DFT results

SevenNet-l3i5 (machine-learned potential) gives Sc2InGaO6 [R3] a bulk modulus of 168 GPa.
HSE06@PBE gives a (1 1 0)-oriented ZnSe surface (slab thickness = 12.0 Å) a VBM depth below vacuum of 6.34 eV. In experiments on it, the ionisation energy is 6.82 eV ((110) face, photothreshold).
DFT (LDA) predicts that the neutral point defect V_Al (site 1 of 2) in rhombohedral ScGaAl2O6 [R3, #146] (supercell size: 40 atoms) has a net spin magnetisation per cell of 3 μ_B and a max. atomic spin moment m_s of 0.284 μ_B.
DFT-HSE06 gives the (110) surface of zinc-blende AlAs [F-43m] (6.1 Å film) an EA of 4.88 eV. Experimentally, AlAs (F-43m) has an electron affinity of 3.5 eV (approximate value).